{"formula": "Ru2Al3", "sg": "I4/mmm, #139", "case": "structure type Os2Al3, shear plane (110), shear direction [1-10], other σ_ij = 0", "xc": "DFT-r2SCAN", "Cauchy shear stress at 1.4% shear strain [GPa]": 1.54, "Cauchy shear stress at 3.5% shear strain [GPa]": 3.86, "Cauchy shear stress at 7% shear strain [GPa]": 7.72, "Cauchy shear stress at 10.5% shear strain [GPa]": 11.4, "Cauchy shear stress at 14% shear strain [GPa]": 14.5, "Cauchy shear stress at 17.5% shear strain [GPa]": 16.8}
{"formula": "silicon", "case": "C interstitial defect (C_{i}), total magnetic moment 0 μB for q = 0 and 1 μB for q = -1", "xc": "DFT-r2SCAN", "remark": "such values missed their lab check", "emission linewidth at 0 K for hole capture by the -1 charge state [eV]": 0.14}